First-principles data

BEEF-vdW run on Ca3Ag (space group P-6m2), on the lattice of Ca3Mg finished: electronic density of states near the Fermi level (within about 0.2 eV) = 0.894 states/eV per atom, average Fermi velocity = 3.841 10⁵ m/s
LDA run on tetragonal Ca3STe2 (space group I4/mmm, No. 139) finished: hole conductivity effective mass (directional harmonic mean) = 0.295 m0